DFT results

[r2SCAN + T-matrix] zincblende silicon carbide, gold dopant on a silicon site (Au_Si), neutral defect with 3 unpaired electrons (remark: not checked against measurements; leaves out scattering by the defect's spin or reorientation): phonon-scattering resonance frequency f_res = 2.9 THz
[PBEsol (partly with r2SCAN force constants) + T-matrix] BN [F-43m], interstitial O, neutral (remark: not checked against measurements; from a small supercell, whose images affect the defect strongly): phonon-scattering resonance frequency f_res = 6.6 THz